Simulation summary

[r2SCAN-D4/SMD//B3LYP-D4 with no outer waters and a literature proton hydration energy] half-reaction [Pt(OH)3(H2O)3]⁺(aq) + 2 e⁻ → [Pt(OH)3(H2O)]⁻(aq) + 2 H2O (remark: the same calculation in ωB97M-V/SMD missed its lab check; the method's mean absolute error on like measurements is 0.26 V): standard reduction potential vs SHE = 0.44 V
[LC-ωPBE-D3(BJ)/SMD//B3LYP-D4 with no outer waters and a literature proton hydration energy] aqueous half-reaction [V(OH)(H2O)5]²⁺ + e⁻ ⇌ [V(OH)(H2O)5]⁺ (remark: the same calculation in ωB97M-V/SMD missed its lab check; the method's mean absolute error on like measurements is 0.44 V): standard reduction potential vs SHE = -0.41 V
[ωB97M-V/SMD//B3LYP-D4 with 12 explicit outer waters] aqueous half-reaction [RuF2(OH)3(H2O)]⁻ + e⁻ ⇌ [RuF2(OH)3(H2O)]²⁻ (remark: the method's mean absolute error on like measurements is 0.19 V): standard reduction potential vs SHE = 0.39 V
[ωB97M-V/SMD//B3LYP-D4 with no outer waters] aqueous half-reaction [Co(OH)3(H2O)3] + H⁺ + e⁻ ⇌ [Co(OH)2(H2O)4] (remark: this method missed its lab check; the method's mean absolute error on like measurements is 0.49 V): standard reduction potential vs SHE = 1.54 V